Calculated properties

Compound; Symmetry; Theory; Average volume per atom [Å3/atom]
ZrNiGeSi; Pmn21; PET-OMat-S (machine-learned potential); 15.4
InGeGaTe3; P3m1; r²SCAN; 27.7